First-principles data

formula & space group & case & theory & result \\
\hline
TaSnS4 & - & 2D slab, +1% biaxial strain in its plane & GGA-PBE & calculated band gap 0.0 eV \\
rhombohedral MgZnO2 & R-3m, No. 166 & R-3m order with 25% unlike pairs & GGA-PBE & volume 10 Å³ per atom \\